Computed values

- bare Pt(111), ordered monolayer of the carboxylic acid C12H25NO2 (R-COOH → RCOO* + ½ H2, R = 11-aminoundecyl), 3.75 molecules per nm², 1 per cell: r²SCAN+rVV10 on rev-vdW-DF2 geometries (remark: not checked against measurements) energy of reaction per attached molecule starting from the unfunctionalised substrate and the gas (negative if downhill) -1.33 eV, bare-substrate work function 5.84 eV
- Si [Fd-3m], vanadium interstitial at the Lomer edge dislocation, Burgers vector 1/2⟨110⟩, line along ⟨110⟩, glide plane (001), core structure: 5/7 ring, one defect per 15.4 Å of line: dielectric-dependent r²SCAN hybrid on r²SCAN geometries (remark: the same calculation in r2SCAN missed its lab check; may be much too strong, as the cell's other dislocations add to the shear; the clean core has a lower form, which was corrected for; the crystal between the cell's cores is strongly sheared) segregation energy from the bulk (charge state +1) to the dislocation core (charge state 0), Fermi level at mid-gap, sign chosen so that positive means attraction 0.39 eV
- hydroxylated α-Al<sub>2</sub>O<sub>3</sub>(0001) (5.1 terminal OH/nm², 5.1 bridging OH/nm²), C atom (in C9H17N2Zr; bonded to 3 H and N; one of 4 alike) of the adsorbed product of the step O-H* + ZrCp(NMe2)3 → O-Zr(C5H5)(NMe2)2* + HNMe2, surface concentration Γ = 0.73 nm⁻²: HSE06 ΔSCF on r²SCAN+rVV10 geometries (remark: its lab check passed, but had no case like this; the product may have lower forms) C 1s binding energy (referenced to the vacuum level of the adsorbate-free surface, calibrated to one measured line) 291.70 eV
- non-polar orthorhombic (Pbcn) HfO2 with Ba on 3.12% of the cation sites and Nb on 6.25% of the cation sites, stress-free, one quasi-random Hf29Nb2BaO64 cell: HSE06 on r²SCAN+rVV10 geometries (remark: not checked against measurements) E − E_Pca2_1 -19.3 meV per formula unit
- BH2OC(CF3)(CHC(CF3)(O)) adsorbed on Ir(111): rev-vdW-DF2 (remark: a bond is so stretched that an adsorbate may be little more than its pieces; a lower, chelated state may have been missed; some starts fell apart, so it may be short-lived) ΔZPE of adsorption -0.16 eV, ΔWF on adsorption, 1.61 nm² per adsorbate 0.12 eV
- OH/H-terminated Si<sub>0.5</sub>Ge<sub>0.5</sub>(100) (OH on Si and H on Ge of each dimer, alternating sides along the row), Si atom (in C3H9Si; bonded to 3 C, and to O of the surface) of reacted SiHMe3 (split into C3H10OSi (with OH from the slab, with no bond to the surface) and H (on Si)), surface concentration Γ = 0.82 nm⁻²: r²SCAN+rVV10 (remark: one random arrangement of the alloy; other products may be lower) shortest Si-C bond distance 1.87 Å, longest Si–C bond 1.89 Å, interatomic distance of the Si-O bond (adsorbate to substrate) 1.65 Å, vertical distance above the highest heavy atom of the adsorbate-free surface 1.6 Å
- amorphous gallium-zinc oxide (1:2 Ga:Zn), O atom (of those within 4 Å) whose 1s level changes most at an O vacancy (charge +2): LAK with a full core hole on r²SCAN geometries (remark: such values missed their lab check; a learned potential made the glass; most sites include a lasting rearrangement of the glass) first-moment (centroid) shift ΔE of the O K-edge absorption versus the same atom in the defect-free host, mean for the 6 sites coordinated to 1 Ga and 2 Zn -0.11 eV, first-moment (centroid) shift ΔE of the O K-edge absorption versus the same atom in the defect-free host, mean for the 10 sites coordinated to 1 Ga and 3 Zn -0.16 eV
- ordered GeSe<sub>0.25</sub>S<sub>0.75</sub> [P-1], Mo-for-Ge substitution (Mo<sub>Ge</sub>), ordered alloy, Wyckoff position 2i, coordinated by 3 S at an average distance of 2.44 Å: r²SCAN+rVV10 with HSE06 band edges most positive stable charge state 1 e, lower limit of the stable charge states -2 e
- SiH<sub>3</sub>N(CH<sub>3</sub>)<sub>2</sub>(ads) → SiH<sub>2</sub>N(CH<sub>3</sub>)<sub>2</sub>(ads) + H(ads) on CoSi<sub>2</sub>(110) with mixed Co/Si termination: rev-vdW-DF2 (remark: this method missed its lab check; an adsorbed state has a lower form, perhaps behind a barrier; it probably has a faster way to split; DFT didn't follow the whole path) activation energy (E<sub>a</sub>) relative to the adsorbed reactant state 0.11 eV
- aminated monoclinic HfO<sub>2</sub>(001) bearing 3.8 μ-NH<sub>2</sub> and 3.8 μ-OH per nm², loss peak (mostly the bend of OH bonded to two Hf) in the infrared difference spectrum (after less before, reacting groups only, field normal to the surface, 20 cm-1 line width) of the step N-H* + MoO2Cl2 → N-MoO2Cl* + HCl, slab model with a cell area of 1.1 nm²: r²SCAN+rVV10 (remark: not checked against measurements; the product may have lower forms) decrease in IR intensity per cell (single-line equivalent, matched by peak height) 1.0 km/mol
- Mg-Zr co-doped h-BN-like Al<sub>0.75</sub>Sc<sub>0.25</sub>N (2.08% Mg, 2.08% Zr of cation sites), constrained to be planar, stress-free, Al<sub>34</sub>Sc<sub>12</sub>ZrMgN<sub>48</sub> SQS supercell, one configuration: r²SCAN (remark: not checked against measurements) energy relative to the wurtzite phase 114.5 meV per formula unit
- AlNi [Pm-3m], In randomly substituted for Al, 6.1 defects per 100 lattice sites, i.e. 12% of the Al sublattice, static lattice, directionally averaged: r²SCAN + Kubo-Greenwood on PBEsol geometries (remark: the extrapolation to zero broadening is over 20% unsure) residual electrical resistivity 3.0 μΩ cm, ratio of residual resistivity ρ<sub>0</sub> to defect content 0.49 μΩ cm per % of sites
- cyclo[CH(SiCl2)CHCHCHCH] adsorbed on Si/Ti-terminated C54-TiSi2(131) (axes a < b < c): r²SCAN+rVV10//rev-vdW-DF2 (remark: the same calculation in rev-vdW-DF2 missed its lab check; some starts fell apart, so it may be short-lived) formation energy ΔE<sub>f</sub> with respect to gaseous HCl, SiH<sub>4</sub>, CH<sub>4</sub> and H<sub>2</sub> 2.15 eV
- silicon–carbon bond scission by the NH<sub>2</sub>O⁻ ion in water for SiC or SiCO modeled as the cluster Si(OH)<sub>2</sub>F-CH<sub>2</sub>SiH<sub>3</sub>, explicit solvation by 3 further H2O, 1 mol dm⁻³ etchant, by an associative mechanism: PBE0-D3(BJ)/SMD//B3LYP-D4 (remark: this method missed its lab check; B3LYP-D4 and ωB97M-V disagree, so the saddle may be misplaced) ΔG‡(25 °C, largest rise from reactants or any earlier minimum) 145.7 kJ/mol, log10 of the Eyring rate constant per bond (s⁻¹) at 25 °C and 1 M etchant -12.7
- C on Hf's site near the interface of monoclinic HfO2(001) on amorphous SiO2, d = 0.4 Å from interface 2 into the monoclinic HfO<sub>2</sub> layer, site with 7 O nearest neighbours: HSE (remark: one site in one model) total spin magnetisation in charge state +1 1 Bohr magnetons, nearest-neighbor distance of the C atom, to O, charge state +1 1.259 Å, partial charge of the carbon atom from intrinsic atomic orbitals, charge state +1 0.81 e, largest atomic Hirshfeld spin population, on O, charge state +1 0.74 Bohr magnetons
- Ge (Fd-3m) with Mg on 1.56% of the Ge sites (6.8×10²⁰ cm⁻³), periodic array of neutral dopants, at the undoped r2SCAN lattice, no spin-orbit coupling, conduction band edge taken at L: HSE06 on r²SCAN geometries (remark: not checked against measurements; the band is ill-defined at some k-points; the Fermi level is uncertain) height of the valence-band maximum (VBM) above the Fermi energy 0.403 eV, depth of the Fermi level below the CBM 0.952 eV